Q: What does r²SCAN+rVV10 give for a neutral Hf antisite on the Zr site (Hf_Zr) in trigonal ZrHfSe2Te2 in P-3m1, trigonal (supercell of 48 atoms)?
A: The density of states N(E) averaged over approximately EF ± 0.4 eV is 0.153 states/eV per atom.

Task: estimate the DFT-PBEsol result for the (010) surface of AuCoS2 in P2/c (6.6 Å film).
Answer: specific surface energy 0.71 J/m2

Task: estimate the DFT (LDA) result for a neutral Ga self-interstitial (Ga_i) in rhombohedral Bi3GaAg3S8 in R-3m, rhombohedral (30-atom simulation cell, with respect to the elemental phases) (remark: doubtful: it includes the strain energy of another functional's geometry).
Answer: formation energy E_f -1.11 eV

Q: What does MACE-MPA-0 (machine-learned potential) give for Zn at the Al position (Zn_Al) (site 3 of 4) in rhombohedral Al4CdAs4S in R3m, rhombohedral (1/16 substitution)?
A: The energy of substitution is 1.01 eV.

Task: estimate the DFT-r2SCAN result for monoclinic Zr2Mg(10-11) in C2/m, monoclinic (slab thickness = 8.2 Å).
Answer: specific surface energy 1.47 J/m2

Task: estimate the DFT-PBEsol result for Zr at the Nb position (Zr_Nb) in tetragonal NbSc2Si2 in P4/mbm, tetragonal (1/6 substitution).
Answer: density of states N(E) averaged over approximately EF ± 0.4 eV 0.804 states/eV per atom

Task: estimate the DFT-r2SCAN result for tetragonal AuPt6Cr in P4/mmm, tetragonal.
Answer: unit-cell parameter a 3.928 Å and unit-cell edge length c 7.918 Å

Task: estimate the DFT-PBEsol result for rhombohedral HgMnSe2(11-20) in R-3m, rhombohedral (slab thickness = 5.0 Å).
Answer: E_vac − EF 4.98 eV

Q: What does DFT-PBEsol give for tetragonal Pt10AlTiP2 in I4/mmm, tetragonal?
A: The mean atomic volume is 14.9 Å³ per atom.

Task: estimate the DFT-PBEsol result for Ca at the Sr position (Ca_Sr) in cubic ordered Ba0.5Sr0.5Al2 in F-43m, cubic (1/4 substitution).
Answer: density of states N(E) averaged over approximately EF ± 0.4 eV 0.515 states/eV per atom

Task: estimate the EAM (force field) result for orthorhombic Co5MoTi6(010) in Cmmm, orthorhombic (slab thickness = 6.3 Å).
Answer: specific surface energy 1.62 J/m2

Task: estimate the DFT-HSE06 result for N at the O position (N_O) in tetragonal MgSeO4 in I-4, tetragonal (1/16 substitution).
Answer: unit-cell parameter a 5.438 Å, unit-cell edge length c 7.896 Å, ⟨dNN⟩ at the dopant site 1.729 Å and relative change in volume per atom 1.054 %